PBEsol with a finer k-mesh on r2SCAN+rVV10 geometries run on short-circuited Ir/o-Hf0.5Zr0.5O2/Ir heterostructure (polar Pca2_1 phase, all layers (111)-oriented), 6 cation planes thick, ordered alloy, fcc Ir strained to fit the film, abrupt single-domain model, polarization counted from cubic fluorite, polarized from bottom to top, with one O vacancy just under cation plane 3 from the bottom (by its place in the cubic fluorite), on a site that is fourfold in the bulk, one per 45 Å², neutral cell (remark: not checked against measurements; includes a local reversal of the film's polarization; includes a change in the film far from the defect) finished: vacancy formation energy E_f (O2 reference at 0 K, no correction) = 5.54 eV
rev-vdW-DF2 run on α-cristobalite SiO2(101) with 4.9 single silanols per nm², band of the torsion of OH bonded to Si (one mode per cell) at the reacting site before the step Hf-O-H* + TiCl4 → Hf-O-TiCl3* + HCl (earlier: HfCl4 binds at O-H and loses Cl as HCl, then H2O replaces the grafted group's Cl with OH, releasing HCl (three times)), 1.6 nm² cell (remark: such values missed their lab check in r2SCAN+rVV10) finished: ν̃_harm = 799 cm⁻¹
DFT-LDA run on antiparallel bilayer of GaSe-type AlSe on PtSe2 sliding from AbC AccA to AbC BaaB stacking, stacking sequence read from the bottom up, capital letters denote anions, lattice-matched by strain (remark: not checked against measurements; the LDA lacks long-range dispersion) finished: interlayer binding energy (in AbC BaaB stacking) = 10.73 meV/Å²
r²SCAN run on missing O atom with F added, near the boundary of amorphous HfO2 on amorphous InGa3Zn2O8, 2.0 Å from interface 1 on the amorphous HfO2 side (remark: one site in one model; includes a wider rearrangement of the stack; a lower state of another sort isn't counted; a lower structure may be missing; not checked against measurements) finished: E_b (positive if bound) vs. interstitial F 4.0 Å into amorphous HfO2, E_F at the valence band maximum of amorphous InGa3Zn2O8 = 0.46 eV